When In2Al2NP3 (Amm2) (-1.5% biaxial strain in the (001) plane) is calculated with DFT (r2SCAN), the strain energy is 3.441 meV per atom and the average of the two in-plane principal stresses (tension taken as positive) is -1.871 GPa. We ran GFN1-xTB (tight binding) on AlP (P42/mnm) (+1% biaxial strain in the (100) plane) and found that its strain energy is 1.369 meV per atom and its average of the two in-plane principal stresses (tension taken as positive) is 0.980 GPa. When Pb₂SnS₃ (Immm) ((010)-plane biaxial strain: +1.5%, cell clamped out of plane) is calculated with DFT (r2SCAN), the strain energy is 5.414 meV per atom and the average of the two in-plane principal stresses (tension taken as positive) is 2.131 GPa. When Ag₃AlGa₂O₆ (C2/m) (+2% [001] uniaxial strain, lateral dimensions fixed) is calculated with CHGNet 0.3.0 (machine-learned potential), the strain energy is 4.628 meV per atom and the uniaxial stress σ (positive in tension) is 5.705 GPa. We ran r2SCAN+rVV10 on SrRu₂O₆ (P3̄1m) ((101̄0)-plane biaxial strain: +1.6%, cell clamped out of plane) and found that its strain energy is 4.586 meV per atom and its average of the two in-plane principal stresses (tension taken as positive) is 3.368 GPa. When Mg₅S₃SeTe (Imm2) ([100], [010] shear strain component = +6.75%) is calculated with r2SCAN+D3(BJ)+SOC, the strain energy is 4.282 meV per atom and the shearing stress is 0.821 GPa. When Y₂ScInN₄ (P4/mmm) (-1.5% (001) biaxial strain) is calculated with BEEF-vdW, the strain energy is 6.819 meV per atom and the average of the two in-plane principal stresses (tension taken as positive) is -5.371 GPa. We ran PBEsol+D3(BJ)-ATM on Ta₂O₅ (tantalum pentoxide) (Cmmm) ([001], [100] shear strain component = +1.5%) and found that its strain energy is 0.601 meV per atom and its shearing stress is 0.939 GPa. When antiperovskite Ca₃SnO (+0.75% (111) biaxial strain) is calculated with CHGNet 0.3.0 (machine-learned potential), the strain energy is 0.656 meV per atom and the average of the two in-plane principal stresses (tension taken as positive) is 0.621 GPa. When Ag2ZnSiS4 (I-4) (+1.6% uniaxial strain along [110], other dimensions held) is calculated with PET-OMat-S (machine-learned potential), the strain energy is 1.583 meV per atom and the uniaxial stress σ (positive in tension) is 1.483 GPa. We ran DFT (r2SCAN) on MgBi₄O₈ (P1̄) (+1% (001) biaxial strain) and found that its strain energy is 1.566 meV per atom and its average of the two in-plane principal stresses (tension taken as positive) is 1.629 GPa. When Cd3ZnSe3Te (Cm) (-1.5% uniaxial strain along [100]) is calculated with DFT-PBEsol, the strain energy is 0.948 meV per atom and the uniaxial stress σ (positive in tension) is -0.717 GPa. We ran DFT (r2SCAN) on MgZnO₂ (R3m) (-1.5% [112̄0] uniaxial strain) and found that its strain energy is 1.116 meV per atom and its uniaxial stress σ (positive in tension) is -2.005 GPa. When vulcanite copper monotelluride (+1.5% (001) biaxial strain) is calculated with r2SCAN+D3(BJ), the strain energy is 2.762 meV per atom and the average of the two in-plane principal stresses (tension taken as positive) is 1.212 GPa. We ran Stillinger-Weber (force field) on Cd4SSeTe2 (R3m) (+1% biaxial strain in the (0001) plane, other dimensions held) and found that its strain energy is 2.131 meV per atom and its average of the two in-plane principal stresses (tension taken as positive) is 1.122 GPa. We ran DFT (r2SCAN) on Cs₂CaCl₂I₂ (I4/mmm) (+3% [100] uniaxial strain) and found that its strain energy is 3.409 meV per atom and its uniaxial stress σ (positive in tension) is 0.856 GPa. We ran DFT (r2SCAN) on Mg₂CdHgZn₂Te₆ (P2) ((001)-plane biaxial strain: +2.4%, cell clamped out of plane) and found that its strain energy is 11.23 meV per atom and its average of the two in-plane principal stresses (tension taken as positive) is 2.432 GPa. We ran DFT (LDA) on Hf₂S (dihafnium sulfide) (P6₃/mmc) (-1.2% [112̄0] uniaxial strain) and found that its strain energy is 1.645 meV per atom and its uniaxial stress σ (positive in tension) is -2.062 GPa. When dreyerite (bismuth vanadate) (+4.5% [001] uniaxial strain, lateral dimensions fixed) is calculated with DFT (r2SCAN), the strain energy is 21.84 meV per atom and the uniaxial stress σ (positive in tension) is 10.43 GPa. We ran DFT-PBEsol on MgCdPt2In2 (P-4m2) (+1% biaxial strain in the (001) plane) (remark: doubtful) and found that its strain energy is 1.582 meV per atom. When MgInGaO₄ (R3m) ((0001)-plane biaxial strain: -3%, cell clamped out of plane) is calculated with DFT-PBEsol, the strain energy is 28.70 meV per atom and the average of the two in-plane principal stresses (tension taken as positive) is -13.40 GPa. When AlAs (aluminum arsenide) (-1.5% (001) biaxial strain) is calculated with DFT-PBEsol, the strain energy is 3.633 meV per atom and the average of the two in-plane principal stresses (tension taken as positive) is -1.690 GPa. When CaF₂ (calcium fluoride) (Fm3̄m) (+1% [110] uniaxial strain) is calculated with DFT-PBEsol, the strain energy is 0.397 meV per atom and the uniaxial stress σ (positive in tension) is 0.956 GPa. When Mg2Si (Fm-3m) (+3% biaxial strain in the (110) plane, other dimensions held) is calculated with PET-OMAD-S (machine-learned potential), the strain energy is 14.95 meV per atom and the average of the two in-plane principal stresses (tension taken as positive) is 3.530 GPa.